IrSrAs2 (Cmcm, No. 63)
functional: DFT (r2SCAN)
permittivity at 633 nm (ε1): 0.45
permittivity at 633 nm (ε2): 11

La2Fe2Al (P4/mbm)
functional: DFT (r2SCAN)
permittivity at 633 nm (ε1): -5.4
permittivity at 633 nm (ε2): 22

Y2Ru2In (Immm)
functional: DFT (r2SCAN)
permittivity at 633 nm (ε1): 2.3
permittivity at 633 nm (ε2): 19

Tl3HgSr4 (I4/mmm, No. 139)
functional: DFT (r2SCAN)
permittivity at 633 nm (ε1): -10
permittivity at 633 nm (ε2): 6.9

Mn2VSi (Fm-3m)
functional: DFT (r2SCAN)
permittivity at 633 nm (ε1): 27
permittivity at 633 nm (ε2): 35

Rh2YB2 (Fddd, No. 70)
functional: DFT (r2SCAN)
permittivity at 633 nm (ε1): 6.9
permittivity at 633 nm (ε2): 12

PtRh6 (C2/m, No. 12)
functional: DFT (r2SCAN)
permittivity at 633 nm (ε1): -38
permittivity at 633 nm (ε2): 31

BiSn2In2 (P-3m1, No. 164)
functional: r2SCAN+rVV10
permittivity at 633 nm (ε1): -40
permittivity at 633 nm (ε2): 28